ωB97M-V/C-PCM//B3LYP-D4 predicts that the aqueous cleavage of the B-O bond of [BF3-OH]⁻ by HF with H3O⁺ (3 additional explicit water molecules, 1 M preassociated etchant, direct pathway without adduct formation) (remark: this method missed its lab check; the change with temperature is unreliable) has a log10 of the Eyring rate constant per bond (s⁻¹) at 80 °C and 1 M preassociated etchant of 3.8.

rev-vdW-DF2 predicts that the band of the Si-C stretch of CH3 bonded to Si (mixed with the skeletal bend at Si bonded to C, two N and O; one mode per cell) at the reacting site after the step O-H* + SiMe2(NMe2)2 → O-SiMe(NMe2)2* + CH4 on α-cristobalite SiO2(101) with 4.9 single silanols per nm² (1.6 nm² cell) (remark: not checked against measurements; the product may have lower forms) has an IR intensity per cell with the field normal to the surface of 0.0 km/mol.

r2SCAN+rVV10 predicts that an unsupported 8-cation-layer HfO2 (112) slab cleaved from the tetragonal P42/nmc phase (planes indexed in a 3.6 × 3.6 × 5.2 Å lattice, strained by +1.5% along both in-plane axes, bare surfaces) (remark: not checked against measurements; it may have no barrier to the lower form; only metastable; the k-mesh can miss a band edge) has a higher of the two faces' vacuum levels minus the valence band edge energy of 6.37 eV, an ionisation energy I measured to the lower of the slab's two vacuum levels of 5.57 eV, an electron affinity of the surface with the higher vacuum level of 2.44 eV, an EEA on the low-vacuum-level side of the slab of 1.64 eV and a calculated Eg (counting any surface states) of 3.93 eV.

r2SCAN + T-matrix and Boltzmann transport gives K on Al's site in α-Al2O3 (space group R-3c) (charge -2, K relaxed off the site, no free-carrier scattering, 1e20 defects/cm³, averaged over directions) (remark: this method missed its lab check on dopants that give free carriers; the defect's scattering is probably a little low) a relative decrease in lattice thermal conductivity κL at 300 K of 25 % and an additional thermal resistivity at 300 K of 8.6 m K/kW.

As measured, CaSnO3 (Pnma) has an optical gap of 4.44 eV (perovskite). HSE06 on r2SCAN+rVV10 geometries predicts that CaSnO3 (space group Pnma) has a calculated Eg of 4.28 eV.

r2SCAN+rVV10 predicts that SOCl2 adsorbed on bare Rh(111) (coverage 1.01 per nm², intact) (remark: this method missed its lab check; at best metastable, as a reacted form is lower in r2SCAN+rVV10) has an energy of adsorption, negative when adsorption is favorable of -1.59 eV.

scalar-relativistic r2SCAN predicts that an isolated neutral Mg–Co atom pair (lowest-energy state found, with respect to the isolated atoms) (remark: not checked against measurements) has an interaction energy at a separation of 0.45 Å of 875.6 eV, an interaction energy at a separation of 0.5 Å of 641.8 eV, an interaction energy at a separation of 0.6 Å of 369.1 eV and an interaction energy at a separation of 0.7 Å of 226.6 eV.

scalar-relativistic Hartree-Fock gives an isolated neutral Y–Mo atom pair (lowest-energy spin-unrestricted solution found) (remark: unlike r2SCAN's) a difference between the numbers of majority- and minority-spin electrons at 0.35 Å of 3 and a difference between the numbers of majority- and minority-spin electrons at 1.6 Å of 3.

DFT-HSE06 predicts that Al on Ga's site with added H near the interface of amorphous HfO2 on amorphous InGa3Zn2O8 (1.1 Å into the amorphous InGa3Zn2O8 from interface 1) (remark: one site in one model; not checked against measurements) has a passivation reaction energy referenced to H2 molecules, with the Fermi level at mid-gap of amorphous InGa3Zn2O8 (negative = exothermic) of -2.16 eV.

DFT-r2SCAN gives Y-substituted GaN in the zinc blende structure, with an Y cation site fraction of 16.7% (fully relaxed Ga40Y8N48 supercell, one special quasi-random structure) (remark: not checked against measurements) an energy relative to the wurtzite-type (B4) structure of 48.0 meV per formula unit.

PBE0-D3(BJ)//ωB97X-D3(BJ) gives the gas-phase dissociative ionization e⁻ + SnMe3(NEt2) → SnMe2(NEt2) + CH3⁺ + 2 e⁻ (remark: not checked against measurements) a 0 K thermochemical threshold energy of 12.70 eV.

DFT-r2SCAN gives the nitrogen-on-oxygen substitutional defect in InGaZnO4 (amorphous) (charge -1, as a nitride ion, with N bonded to Ga at 1.89 Å, Ga at 1.89 Å, Zn at 1.98 Å, Zn at 2.00 Å) (remark: a learned potential made the glass) a maximum harmonic wavenumber ν̃_max of the defect atoms, host held fixed of 713 cm^-1 and a Bader charge on that N atom of -1.57 e.

ωB97X-D3(BJ) predicts that gaseous CuBr2⁺ (triplet, cation of: copper dibromide) (remark: a ground state's spin is unsure) has a ZPE of 0.033 eV.

DFT-HSE06 predicts that the Σ37 (610)[001] symmetric tilt grain boundary in diamond-cubic Si (remark: not checked against measurements) has a σGB (grain boundary energy) of 0.737 J/m².

DD-RSH-CAM predicts that a Ni_Y center in monoclinic YAl3N4 (space group Cm) (alloy with ordered site occupancies) (remark: this method missed its lab check on levels) has a PL band width W(300 K) for electron capture by the 0 state of 0.64 eV.

RPBE//rev-vdW-DF2 gives cyclo[C(CH2CH3)(SiCl3)CHCHCHCH] adsorbed on Ni/Si-terminated NiSi(010) (axes b < a < c) (remark: the same calculation in rev-vdW-DF2 missed its lab check) an Ead (negative = bound) of -0.43 eV and a formation energy (gas-phase reference states: CH4, SiH4, HCl, H2) of 5.77 eV.

HSE06 on r2SCAN geometries gives an O atom (bonded to 2 Ga and 1 Zn; 3.63 Å from the defect) at an O vacancy (charge 0; the missing O was bonded to 1 In and 2 Ga; nearest metals Ga at 1.5 Å, Ga at 1.6 Å, In at 2.7 Å, Zn at 3.3 Å and In at 3.5 Å) in amorphous indium gallium zinc oxide with an atomic ratio of In:Ga:Zn = 1:3:2 (remark: such values missed their lab check; a learned potential made the glass) a ¹⁷O quadrupolar coupling constant C_Q of 5.48 MHz.

HSE06 on r2SCAN geometries predicts that a Zn atom (neighbours O at 1.91, 1.93 and 1.93 Å; nearest metal Zn at 2.95 Å; 1.92 Å from the defect) at an O vacancy (charge +1; the missing O was bonded to 4 Zn; nearest metals Zn at 1.7 Å, Zn at 1.9 Å, Zn at 2.1 Å, Zn at 2.5 Å and Zn at 3.4 Å) in gallium zinc oxide (amorphous, 1 Ga per 5 Zn) (remark: a learned potential made the glass; this form is never the stable one in HSE06) has a local s spin magnetization inside the PAW sphere of 0.008 electrons, a p component of the local spin magnetization in the PAW sphere of 0.018 electrons and an atomic d spin population ρd within the PAW radius of 0.007 electrons.

DD-PBE0 on r2SCAN geometries gives Cs_i in a-SiN:H ([H] = 20 at.%) (q = +1, EF = Eg/2 above the VBM, average of the lowest-energy sites of all cells) (remark: not checked against measurements; the glass is a bond-switching model; the glass settled further in some cells; the guest binds to a flaw of the glass in some cells) an E_sol (ref. free Cs atom) of -1.41 eV.

RPBE on r2SCAN geometries gives an Al_Ti center in hexagonal TiB2 (space group P6/mmm) (element-rich limits at μi = μi(pure element) or where a vacancy formation energy reaches zero, other compounds neglected) (remark: not checked against measurements; may not be converged with the cell's size) an Al impurity formation energy in the Ti-rich limit, referenced to bulk Al of 3.26 eV and an Al impurity formation energy in the B-rich limit, referenced to bulk Al of 0.15 eV.

optB88-vdW//rev-vdW-DF2 predicts that the C–C scission C2(a) → 2 C(a) on the Mo(111) slab (remark: the same calculation in rev-vdW-DF2 missed its lab check) has an activation energy from the adsorbed reactant of 1.94 eV.

LAK on r2SCAN geometries gives a Ga atom (neighbours O at 1.81, 1.88, 1.90 and 1.91 Å; H at 2.17 Å; nearest metal Ga at 2.90 Å; 2.17 Å from the defect) at interstitial H (charge 0; as H on metal; nearest metals Ga at 2.1 Å, Ga at 2.2 Å, Ga at 2.9 Å, Ga at 2.9 Å and In at 3.1 Å) in indium gallium oxide (amorphous, 1 In per 5 Ga) (remark: a learned potential made the glass; the structure isn't a minimum in HSE06; this form is never the stable one in HSE06) a local s spin magnetization inside the PAW sphere of -0.005 electrons, a p component of the local spin magnetization in the PAW sphere of -0.004 electrons and an atomic d spin population ρd within the PAW radius of 0.008 electrons.

r2SCAN+rVV10 gives the etch step (*N)2(*NH)SiF + HF(g) → (*N)2SiF2···*NH2 (HF adding across the Si-N back bond (to *NH)) on OH/NH-terminated β-Si3N4(0001) (6.0 OH/nm², 6.0 NH/nm²) (1.50 nm² supercell) (remark: the surface is metastable, as it has a lower form) a ZPE correction to Ea (adsorbed state → TS) of 0.03 eV, a ZPE correction to the transition-state energy relative to the separated reactants of 0.10 eV, a ZPE(adsorbed reactant state) − ZPE(separated reactants) of 0.07 eV and a zero-point energy difference, product minus isolated reactants of 0.15 eV.

PBEsol + Boltzmann transport with a constant mean free path gives YCoGe2 (space group Cmcm) (r2SCAN structure, axes c < a < b) (remark: the same calculation in r2SCAN missed its lab check; so anisotropic that a polycrystal's value can lie far from the mean) a low-field Hall coefficient R0 for H ∥ a at T = 295 K of 2.89 ×10⁻¹⁰ m³/C, an ordinary RH at 295 K (H ∥ b, low-field limit, negative if electron-like) of 0.344 ×10⁻¹⁰ m³/C, a RH (ordinary, B → 0, B ∥ c, T = 295 K, negative if electron-like) of 2.00 ×10⁻¹⁰ m³/C and an ordinary ⟨RH⟩ (295 K, B → 0, orientation average) of 1.75 ×10⁻¹⁰ m³/C.

r2SCAN with HSE06 band edges predicts that interstitial Mo in CuAu-ordered GaAlAs2 (space group P-4m2) (an ordered alloy, in the growth that favours it most, with chemical potentials relative to the elements of -0.13 eV for Mo) (remark: a lower state may be missing; the defect may not keep this charge in a larger cell; not checked against measurements) has a formation energy in the -1 charge state with the Fermi level at the valence band maximum of 5.87 eV.

transition-state theory on ωB97M(2)//PBE0-D3(BJ) gives the gas-phase reaction Mo(iPrCp)2H2 + NH3 → Mo(iPrCp)2H(NH2) + H2 (remark: not checked against measurements; the barrier from the reactants' complex may be much higher) a log10 of the reaction frequency per molecule (s⁻¹) in 100 Pa of co-reactant at 200 °C of -27.4, a log10 of the reaction frequency per molecule (s⁻¹) in 100 Pa of co-reactant at 300 °C of -22.1 and a log10 of the reaction frequency per molecule (s⁻¹) in 100 Pa of co-reactant at 400 °C of -18.4.

RPBE ΔSCF on r2SCAN+rVV10 geometries predicts that a C atom (bonded to H and 2 C, and to Ti of the surface; one of 3 alike) of intact adsorbed Pt(MeCp)Me3 on clean C54-TiSi2(001) (at a coverage of 0.64/nm²) (remark: not checked against measurements; the thin slab distorts; the surface is metastable, as it has a lower form; partly dissociated, with a bond stretched by over 18%; at best metastable, as a reacted form is lower) has a core-level C 1s binding-energy shift (relative to C bonded to H, 2 C and Pt in gaseous Pt(MeCp)Me3, 1.41, 1.43 and 2.33 Å from its heavy neighbours, after adding the adsorbate-free surface's work function) of -2.08 eV.

ωB97M-V/SMD//B3LYP-D4 with 12 explicit outer waters predicts that [CrCl5(H2O)]²⁻(aq) (octahedral quartet, three unpaired electrons) has a Σq_IAO(outer H2O) of -0.30 e.

DFT-r2SCAN predicts that a Pd_i center in t-ZrO2 (remark: the spin is unsure; a lower state may be missing) has a number of unpaired electrons (q = +4) of 0.0, a number of unpaired electrons (q = +1) of 1, a number of unpaired electrons (q = 0) of 0.0 and a m_loc(Pd), q = +1, PAW-sphere projection of 0.65 μ_B.

PBE0-D3(BJ)/SMD//B3LYP-D4 with 12 explicit outer waters gives the aqueous half-reaction [TiCl2(H2O)4]²⁺ + e⁻ ⇌ [TiCl2(H2O)4]⁺ (remark: the method's mean absolute error on like measurements is 0.19 V) a standard reduction potential on the SHE scale of 0.84 V.

detailed balance with unit sticking on rev-vdW-DF2 gives WF6 adsorbed on W(110) (remark: this method missed its lab check on binding energies; an adsorbed state has a lower form, perhaps behind a barrier; some starts fell apart, so it may be short-lived) a lg(k_des/s⁻¹) at T = 200 °C of 3.7, a lg(k_des/s⁻¹) at T = 300 °C of 5.6 and a lg(k_des/s⁻¹) at T = 400 °C of 7.0.

PBEsol ΔSCF on r2SCAN geometries gives the W_In-Va_In complex in c-In2O3 (charge 0, on the In site with 6 O at 2.18 Å and the In site with 6 O at 2.13 to 2.23 Å, atom: W with 6 O at 1.81 to 2.15 Å, part of the defect) (remark: such values missed their lab check, which had only other elements; less sure, as charge may have moved towards the hole) a W 4f core-level binding energy shift relative to substitutional W on the In site in charge state +3 of -1.03 eV.